Calculated properties

the step from cyclo[C(CH₂CH₃)(O)CHCHCHCHCH]* and O* (initial state) to cyclo[C(CH₂CH₃)(O)CHCCHCHCH]* and OH* (final state) on the Ru(0001) facet was studied in rev-vdW-DF2, where its transition-state C–H bond length for the bond being broken equals 1.56 Å, its H-O bond length in the transition state (forming bond) equals 1.17 Å, its imaginary frequency of the transition state (magnitude, rigid slab) equals 1286 cm^-1, its net Bader charge of the adsorbate at the transition state equals -1.53 e and its change in forward activation energy on including zero-point energy equals -0.17 eV.

The reaction Si-O + NH3 → Si-NH2 + H-O of one molecule with one Si-O bond in amorphous Si2N2O (at one 1.61 Å bond picked as typical, with the attacked Si bonded to 1 O and 3 N, and the leaving O to 2 Si at an angle of 163° to the bond, in the product) was studied in r²SCAN+rVV10 (remark: a learned potential made the glass; other bonds change too), where its distance of the departing oxygen atom from the attacked silicon atom equals 3.23 Å, its Si···N separation of the attacked centre and the guest molecule's N equals 1.79 Å, its distance of the transferred hydrogen atom from the molecule's nitrogen atom equals 3.23 Å and its O···H distance (leaving atom to transferred atom) equals 0.97 Å.

an isolated B⁰–V⁰ atom pair (lowest state found, φ defined by V(r) = (Z_1Z_2e²/4πε_0r)φ(r)) was studied in scalar-relativistic r²SCAN (remark: not checked against measurements; r2SCAN's free V atom has a configuration that isn't the lowest in CCSD(T)), where its ratio of the interatomic potential to the unscreened nuclear Coulomb repulsion at 1.2 Å equals 0.00355, its ratio of the interatomic potential to the unscreened nuclear Coulomb repulsion at 1.3 Å equals 0.00164, its ratio of the interatomic potential to the unscreened nuclear Coulomb repulsion at 1.4 Å equals 0.000268, its ratio of the interatomic potential to the unscreened nuclear Coulomb repulsion at 1.5 Å equals -0.000668 and its ratio of the interatomic potential to the unscreened nuclear Coulomb repulsion at 1.6 Å equals -0.00125.

B at an interstitial site (Bᵢ) in zircon-type ZrSiO₄ (lowest-energy state along the hop path) was studied in DFT-PBEsol (remark: not checked against measurements), where its defect relaxation volume in charge state +3 at EF = E_VBM equals 5.0 Å³ and its ΔV_rel (q = +3, EF = EC) equals 17.4 Å³.

SiHCl₂(ads) → SiHCl(ads) + Cl(ads) on hexagonal MoSi₂(101̄1) (Si termination) was studied in RPBE//rev-vdW-DF2 (remark: not checked against measurements), where its reaction energy at infinite separation of the adsorbed species equals -0.58 eV.

gaseous Ge(O)H (name: hydridooxogermanium) was studied in binary-encounter-Bethe (BEB) theory on Hartree-Fock orbitals with an ωB97M-V threshold (remark: not checked against measurements; its ionization threshold is unsure), where its incident electron energy at maximum ionization cross section equals 70 eV.

A Ga atom (bonded to 6 O at 1.94 to 2.18 Å) in amorphous form of InGaZnO₄ (defect-free quenched configuration #7) was studied in LAK on r²SCAN geometries (remark: such values missed their lab check; a learned potential made the glass), where its nuclear quadrupole coupling constant C_Q of ⁷¹Ga equals 13.3 MHz.

The reaction H(surface) + 1/2 Br2(g) → Br(surface) + 1/2 H2(g) on (100)-(2×1) Si₀.₅Ge₀.₅ with a single H on each dimer atom, after trading 1.6 H per nm² for Br (periodic surface cell, 1.23 nm² in area) was studied in HSE06//r²SCAN+rVV10 (remark: r2SCAN+rVV10 missed its lab check on metals; one random arrangement of the alloy), where its average ΔE of reaction over the coverage range from zero to the present coverage equals -1.27 eV.

A Cl atom (bonded to O of the surface) of reacted Cl2 (split into Cl (on O) and Cl (on Hf)) on bare monoclinic HfO2(-111) (coverage 0.76 per nm²) was studied in PBEsol ΔSCF on r²SCAN+rVV10 geometries (remark: not checked against measurements; other products may be lower; less sure, as electrons probably drifted into a level that the hole pulls down), where its BE(Cl 2p3/2) − BE(Cl 2p3/2, Cl bonded to Cl in Cl₂ gas) equals -2.04 eV.

A vacancy of C next to a vacancy of Si in 3C-SiC (space group F-43m) (3C polytype, charge +1, spin 3/2, about C3v symmetry, nucleus: C with 3 Si at 1.84 to 1.85 Å, with the most spin, mean of 3 alike) was studied in PBEsol on HSE06 geometries (remark: a state with opposed spins is lower; not HSE06's ground state), where its A_iso(¹³C) equals 29.3 MHz, its dipolar ¹³C hyperfine coupling constant T (A∥ = a_iso + 2T) equals 19.1 MHz and its N↑ − N↓ in the atom's Voronoi cell equals 0.691 electrons.

Within DFT-PBEsol, the band of the antisymmetric C-H stretch of CH3 bonded to N (the higher in wavenumber of 2 such; 4 modes per cell) at the reacting site after the step Hf(NEtMe)4 → Hf(NEtMe)3* + NEtMe* on pristine β-Si₃N₄(0001) (computational cell 1.5 nm² in area) (remark: the product may have lower forms) is found to have an average length of the stretching bonds of 1.104 Å.

An In atom (bonded to 5 O; 2.78 Å from the defect) at interstitial H (charge +1; as a hydroxyl; nearest metals In at 2.5 Å, Zn at 2.7 Å, In at 2.8 Å, Ga at 2.9 Å and In at 3.1 Å) in amorphous phase of In-Ga-Zn-O with 2:1:2 cation stoichiometry was studied in HSE06 on r²SCAN geometries (remark: such values missed their lab check, which had only other elements; a learned potential made the glass), where its quadrupole coupling constant C_Q of ¹¹⁵In equals 238 MHz.

Within RPBE//rev-vdW-DF2, SiHI₂(a) → SiI₂(a) + H(a) on the Mo(111) facet (remark: not checked against measurements) is found to have a reaction energy at infinite separation of the adsorbed species of -0.39 eV.

Within r²SCAN+rVV10, the reaction O-H* + Hf(OtBu)4 → O-Hf(OtBu)3* + tBuOH (Hf(OtBu)4 = tetrakis(tert-butoxo)hafnium) on a-Al₂O₃ with a surface OH coverage of 7.2 per nm² (2.22 nm² of surface per supercell) (remark: this method missed its lab check on barriers; an approximate top, which may be no true saddle; one patch of a glass that a learned potential made; other bonds change too; the slab has a lower form) is found to have a saddle-point energy relative to the isolated reactants of -2.03 eV.

Within r²SCAN + Landauer transport, S at the Σ5 (310)[001] symmetric tilt grain boundary in fcc Rh (interstitially segregated, 1.09 solute atoms per square nanometre) (remark: this method missed its lab check on pure metals' clean boundaries; may not be converged) is found to have a solute contribution to the specific grain boundary resistance of -0.006 fΩ m², a specific resistance (resistance × area) of 0.519 fΩ m², a R̄ of 55.1 % and an areal Landauer conductance of 1.062 ×10¹⁵ S/m².

a short-circuited CoSi₂(111)/Al₀.₇₅Sc₀.₂₅N(0001)/CoSi₂(111) capacitor with a wurtzite film and Si-terminated electrodes (8 cation planes thick, ordered alloy with zigzag chains of the rarer cation, fluorite-type CoSi2 strained to fit the film, abrupt single-domain model, at the interface that the polarization points toward) was studied in r²SCAN+rVV10 (remark: not checked against measurements; an electrode reconstructed), where its distance between the film's outermost cation plane and the first electrode plane equals 2.27 Å, its rumpling of the electrode's first atomic plane equals 0.04 Å, its areal Bader charge density of the nearer half of the electrode equals -5.13 e/nm², its mean Bader charge on the outermost nitrogen atoms of the film equals -2.26 e and its max. height of film N above the film's terminating cation layer equals -0.49 Å.

B-doped zinc-blende Al₀.₆₇Sc₀.₃₃N (16.7% of cations replaced) (zero external stress, random alloy modelled by one Al₂₄Sc₁₆B₈N₄₈ SQS) was studied in DFT-PBEsol (remark: not checked against measurements), where its a-axis lattice parameter equals 4.456 Å.

One Ar atom in amorphous AlN (at one cell's lowest site, centred 1.99 Å from the nearest atom of the undisturbed glass, closest contact Ar to N 2.60 Å, at rest) was studied in r²SCAN+rVV10 (remark: a learned potential made the glass; bonds of the glass change), where its highest harmonic frequency from the guest-only partial Hessian equals 270 cm^-1, its ω_harm of the guest (2nd highest mode, fixed host) equals 210 cm^-1 and its harmonic wavenumber ν̃ of the 3rd highest guest mode in a rigid glass matrix equals 170 cm^-1.

gaseous Ge(OH)(OtBu)⁻ (doublet, anion of: (tert-butoxo)(hydroxo)germanium) was studied in ωB97X-D3(BJ), where its Hirshfeld charge of the germanium atom equals -0.19 e, its Hirshfeld charge on the OH ligand equals -0.34 e, its total Hirshfeld charge of the OC(CH₃)₃ fragment equals -0.47 e, its Hirshfeld spin density on Ge equals 0.80, its unpaired spin population on the hydroxyl ligand from Hirshfeld analysis equals 0.08 and its net spin population on the t-butoxy moiety from Hirshfeld partitioning equals 0.12.

An inhibitor layer of aniline (bound by aniline + OH* → C6H6N* + H2O) on a-SiO₂ with a surface OH coverage of 4.1 per nm² (1.45 nm² of surface per supercell) was studied in r²SCAN+rVV10 (remark: this method missed its lab check on layers' densities and losses; one patch of a glass that a learned potential made; the slab has a lower form; this layer may not form), where its coverage-dependent reaction energy per added molecule (0 to 0.7 molecules per nm²) equals 0.11 eV, its coverage-dependent reaction energy per added molecule (0.7 to 1.4 molecules per nm²) equals 0.14 eV, its coverage-dependent reaction energy per added molecule (1.4 to 2.1 molecules per nm²) equals 0.16 eV and its coverage-dependent reaction energy per added molecule (2.1 to 2.8 molecules per nm²) equals 0.30 eV.

the reaction Ir(acac)(CO)2* → Ir(CO)2* + acac* on Si-terminated IrSi(011) (axes b < a < c) (acac: acetylacetonate) was studied in optB88-vdW//rev-vdW-DF2 (remark: the same calculation in rev-vdW-DF2 missed its lab check), where its ETS − EIS, with the adsorbed reactant as initial state equals 0.08 eV and its energy of the activated complex relative to the reactant in the gas phase equals -2.56 eV.

The reaction Ga(C2H5)2* → GaH(C2H5)* + C2H4(g) (β-hydride elimination; the group's β H atom goes to the Ga atom that bore the alkyl) at the two atoms of one dimer (Si-Ga(C2H5)2 and Si-H) on H-terminated Si(001)-2×1 (except at the reaction site) (simulation box cross-sectional area: 2.36 nm2) was studied in HSE06-D3(BJ)//r²SCAN+rVV10 (remark: its k-points omit Γ, so the gap may be too wide; the saddle covers only part of the step), where its calculated E_gap (thin slab, incl. surface states, TS) equals 2.40 eV.

Within DLPNO-CCSD(T)/CBS//B3LYP-D4 plus ωB97M-V/SMD solvation, the breaking of the Si-C bond in a cluster model of SiC or SiCO, Si(OH)₃-CH₂SiH₃, by H2O in the aqueous phase (1 further explicit water, in pure water, an alternative to the lowest path found, dissociative path) (remark: this method missed its lab check; rough, as a constrained structure stands in for a saddle) is found to have a Gibbs energy of activation at 25 °C taken as the largest increase from the reactants or any preceding minimum of 227.7 kJ mol⁻¹.

the formation of H₂O and SiH₂(SiH₃)(OSiH₃) from H₂O₂ and SiH₂(SiH₃)₂ in aqueous solution (undissociated solutes at 1 mol L⁻¹ in pure water, no explicit solvent molecules) was studied in ωB97M-V/C-PCM//B3LYP-D4 (remark: checked against only a few measurements), where its reaction Gibbs energy ΔrG at 25 °C equals -492.0 kJ mol⁻¹.